harmonic transition-state theory on r²SCAN+rVV10//rev-vdW-DF2 gives the reaction Ru(PhEt)(chd)* + O* → Ru(cyclo[CH2CHCHCHCHCH])(PhEt)* + OH* on Ru(0001) precovered with 7.5 O per nm² (1.59 nm² cell, PhEt: ethylbenzene, chd: 1,3-cyclohexadiene) (remark: the same calculation in rev-vdW-DF2 missed its lab check on clean surfaces' barriers; may be too fast, as any rise to the separated fragments isn't counted) a log10 of the forward rate constant in s⁻¹ (200 °C, per site at unit coverages) of 1.9, a log10 of the forward rate constant in s⁻¹ (300 °C, per site at unit coverages) of 3.9 and a log10 of the forward rate constant in s⁻¹ (400 °C, per site at unit coverages) of 5.3. harmonic transition-state theory on RPBE//rev-vdW-DF2 predicts that the reaction cyclo[C(CH3)CH2CH2CH2CH2CH2]* → cyclo[C(CH3)CH2CH2CH2CH2CH]* + H* on Mo(110) has a log10 of the forward rate constant in s⁻¹ (200 °C) of 10.5, a log10 of the forward rate constant in s⁻¹ (300 °C) of 11.0, a log10 of the forward rate constant in s⁻¹ (400 °C) of 11.3 and a log10 of the backward rate constant in s⁻¹ (300 °C, per site at unit coverages) of 5.9.